Calculated properties

SiO2 on the Si3N4 substrate, Si atom (bonded to 1 O at 1.62 Å and 3 N at 1.68 to 1.77 Å; bonded to the added O; 2.2 Å into the amorphous Si3N4 from the interface) at interstitial O (charge 0; 2.4 Å into the amorphous Si3N4 from the interface) in a stack by r2SCAN ΔSCF on HSE06 geometries (remark: atoms' shifts narrowly missed their lab check; one small model of the interface; atoms move off their sites; the frozen core made Si's shifts 12% too large in test molecules) -> ΔE_B(Si 2p) referenced to the average line position inside the a-Si3N4 layer without the defect 0.54 eV
amorphous InGaZnO4 capped with amorphous SiO2 (model no. 2), Si atom (bonded to 3 O at 1.58 Å and 1 H at 1.61 Å; bonded to the added H; 5.1 Å into the amorphous SiO2 from the interface) at an O vacancy with added H (charge +1; 5.7 Å into the amorphous SiO2 from the interface) in a stack by PBEsol ΔSCF on HSE06 geometries (remark: atoms' shifts narrowly missed their lab check; one small model of the interface; a final state kept from drawing electrons into an empty level; the frozen core made Si's shifts 12% too large in test molecules) -> ΔE_B(Si 2p) referenced to the average line position inside the a-SiO2 layer without the defect 1.35 eV, initial-state contribution to the Si 2p core-level shift relative to the mean line position inside defect-free amorphous SiO2 1.67 eV, core-hole screening part of the silicon 2p XPS peak shift from the mean position inside the defect-free amorphous SiO2 layer -0.32 eV
a-SiO2/1L-MoS2 heterostructure, Si atom (bonded to 3 O at 1.63 to 1.65 Å and 1 Si at 2.43 Å; 1.4 Å from the defect's centre; 7.1 Å into the amorphous SiO2 from the interface) at an O vacancy (charge 0; 7.6 Å into the amorphous SiO2 from the interface) in a stack by HSE06 ΔSCF on HSE06+D3(BJ) geometries (remark: atoms' shifts narrowly missed their lab check; one small model of the interface; the frozen core made Si's shifts 12% too large in test molecules) -> ΔE_B(Si 2p) referenced to the average line position inside the a-SiO2 layer without the defect -0.66 eV
Si3N4/Al0.25Ga0.75N stack with interfaces on the polar Al0.25Ga0.75N faces, Si atom (bonded to 3 N at 1.75 to 1.85 Å and 2 Si at 2.28 to 2.48 Å; 1.3 Å from the defect's centre; 4.7 Å into the amorphous Si3N4 from the interface at the N face (000-1) of Al0.25Ga0.75N) at an N vacancy (charge -1; 5.3 Å into the amorphous Si3N4 from the interface at the N face (000-1) of Al0.25Ga0.75N) in a stack by PBEsol ΔSCF on HSE06 geometries (remark: atoms' shifts narrowly missed their lab check; one small model of the interface; the frozen core made Si's shifts 12% too large in test molecules) -> ΔE_B(Si 2p) relative to the same atom in the defect-free system -1.54 eV, Si 2p chemical shift due to initial-state effects, relative to the same atom in the defect-free system -1.11 eV, final-state contribution to the Si 2p core-level shift relative to the same atom without the defect -0.43 eV